- cubic cobalt monosilicide (CoSi) in P213, freestanding 0.78-nm-diameter nanowire oriented along the [100] direction, 20 atoms/cell, cell formula Co10Si10: PBEsol on rescaled r²SCAN geometries (remark: this method missed its lab check on elements' work functions) work function 4.66 eV
- cubic titanium mononitride (TiN) in Fm-3m, freestanding 0.49-nm-diameter nanowire oriented along the [110] direction, 6 atoms/cell, cell formula Ti3N3: r2SCAN meta-GGA (remark: this method missed its lab check on elements' work functions; magnetic here, unlike the bulk, perhaps spuriously) work function 3.60 eV
- CH2CHCHCH2(ads) on Ru(10-15), surface cell area 1.35 nm²: rev-vdW-DF2 work function (0.7 per nm²) 4.50 eV, mean Bader charge per adsorbate (0.7 per nm²) -0.36 e, work function (1.5 per nm²) 4.18 eV, mean Bader charge per adsorbate (1.5 per nm²) -0.40 e, work function (2.2 per nm²) 4.11 eV, mean Bader charge per adsorbate (2.2 per nm²) -0.38 e
- MoSi2 in I4/mmm, free-standing 1.36 nm thick (110) film, 6 atomic layers: r2SCAN meta-GGA (remark: this method missed its lab check on elements' work functions) work function 4.08 eV
- bare W(110), full inhibitor layer of pentanenitrile (bound by BuCN → C5H8N* + ½ H2), 1.48 nm² cell, 2.7 molecules per nm²: r²SCAN+rVV10 work function 3.40 eV
- N/Ir(111) with 15.7 N atoms nm⁻² adsorbed on the originally clean surface, 0.76 nm² surface cell: r²SCAN+rVV10 (remark: a rebuilt layer, which a real surface needn't reach; this method missed its lab check on level shifts) work function 5.95 eV, change in work function from the unmodified surface 0.30 eV
- cubic aluminum (Al) in Fm-3m, freestanding 2.3-nm-thick (111)-oriented thin film, 10 ML thick: RPBE on rescaled r²SCAN geometries (remark: this method missed its lab check on elements' work functions) work function 3.94 eV
- single Cs atom on free-standing graphene with a mono-H-terminated divacancy (4 rim atoms, one H each), landing site, 74 atoms in the sheet supercell: r²SCAN+rVV10 work function (on the atom's side) 2.55 eV
- initially bare Cu(111), after adsorbing 6.1 Br per nm², 0.66 nm² cell: r²SCAN+rVV10 (remark: this method missed its lab check on level shifts) work function 5.12 eV, change in work function from the unmodified surface 0.17 eV
- (CH3)3CN/NbSi2(10-12) adlayer system with Si termination, surface cell area 1.53 nm²: rev-vdW-DF2 (remark: the surface itself rearranges; at best metastable in rev-vdW-DF2; may be far too high, as forms that rebuild the surface were set aside) work function (5.2 per nm²) 3.58 eV, mean Bader charge per adsorbate (5.2 per nm²) -1.30 e
- cubic metallic rhodium (Rh) in Fm-3m, freestanding 0.56-nm-diameter nanowire oriented along the [111] direction, 12 atoms per unit cell: r2SCAN meta-GGA (remark: this method missed its lab check on elements' work functions; magnetic here, unlike the bulk, perhaps spuriously) work function 4.28 eV
- H/Mo(110) with 21.5 H atoms nm⁻² adsorbed on the originally clean surface, 0.84 nm² surface cell: RPBE//r²SCAN+rVV10 (remark: r2SCAN+rVV10 missed its lab check on level shifts) work function 4.75 eV, change in work function from the unmodified surface 0.37 eV
- individual Al atom on substrate-free graphene with an isolated C monovacancy, landing site, 71 atoms in the sheet supercell: r²SCAN+rVV10 work function (on the atom's side) 4.53 eV
- single Y atom on free-standing graphene with a divacancy, 4 rim atoms replaced by N and O in turn, landing site, 70 atoms in the sheet supercell: r²SCAN+rVV10 work function (on the atom's side) 4.10 eV
- coherently strained Cu on Ag(100), 2 ML thick: r²SCAN+rVV10 work function 4.47 eV, shortest distance from the first layer to substrate Ag 2.69 Å, Bader charge per atom of the first layer 0.04 e, magnitude of the top layer's Hirshfeld spin moment per atom 0.00 μB, top layer's d-band centre relative to the Fermi level -2.25 eV
- AlCl/Al3Ti(110) adlayer system with Al termination, surface cell area 1.4 nm²: rev-vdW-DF2 (remark: the surface itself rearranges) work function (8.6 per nm²) 5.36 eV, mean Bader charge per adsorbate (8.6 per nm²) -0.17 e, work function (11.4 per nm²) 5.94 eV, mean Bader charge per adsorbate (11.4 per nm²) -0.14 e
- surface-bound CH3C on the Si-terminated (112) plane of tetragonal-phase WSi2, surface cell area 1.24 nm²: rev-vdW-DF2 (remark: the surface itself rearranges; a forced packing, past saturation) work function (9.6 per nm²) 3.66 eV, mean Bader charge per adsorbate (9.6 per nm²) -1.76 e
- cubic AlIr in Pm-3m, freestanding 2.33-nm-thick (110)-oriented thin film, 11 ML thick: RPBE on rescaled r²SCAN geometries (remark: this method missed its lab check on elements' work functions) work function 4.91 eV
- an adlayer of Cp on Ni/Si-terminated NiSi(010) (axes b < a < c), 1.16 nm² cell: rev-vdW-DF2 work function (0.9 per nm²) 4.35 eV, mean Bader charge per adsorbate (0.9 per nm²) -1.74 e, work function (1.7 per nm²) 3.83 eV, mean Bader charge per adsorbate (1.7 per nm²) -1.57 e, work function (2.6 per nm²) 3.64 eV, mean Bader charge per adsorbate (2.6 per nm²) -1.49 e
- an adlayer of CH3 on Al/Rh-terminated RhAl(110), 1.01 nm² cell: rev-vdW-DF2 work function (1.0 per nm²) 4.73 eV, mean Bader charge per adsorbate (1.0 per nm²) -0.50 e, work function (3.0 per nm²) 4.44 eV, mean Bader charge per adsorbate (3.0 per nm²) -0.43 e, work function (4.9 per nm²) 4.22 eV, mean Bader charge per adsorbate (4.9 per nm²) -0.44 e
- cubic niobium metal (Nb) in Im-3m, freestanding 0.7-nm-thick (110)-oriented thin film, 3 ML thick: RPBE on rescaled r²SCAN geometries (remark: this method missed its lab check on elements' work functions) work function 4.42 eV
- cubic nickel disilicide (NiSi2) in Fm-3m, freestanding 0.62-nm-thick (111)-oriented thin film, atomic layers: 6, termination: Si on Ni (both surfaces), as-cut outer layer spacing: 0.78 Å, adsorbate: N (ordered, top surface), coverage: 8 atoms/nm²: r2SCAN meta-GGA (remark: this method missed its lab check on elements' work functions; the adsorbed layer is unstable against desorbing as molecules) work function (mean of the top and bottom faces) 5.72 eV
- tetragonal dimolybdenum nitride (Mo2N) in I41/amd, freestanding 0.37-nm-thick (101)-oriented thin film, 6 atomic layers, Mo termination on both faces, as-cut d12 = 0.94 Å to the mixed Mo/N subsurface layer: r2SCAN meta-GGA (remark: this method missed its lab check on elements' work functions; magnetic here, unlike the bulk, perhaps spuriously) work function 3.74 eV
- Co in P63/mmc, free-standing 0.74 nm thick (11-20) film, 6 atomic layers: RPBE on rescaled PBEsol geometries (remark: this method missed its lab check on elements' work functions) work function 4.17 eV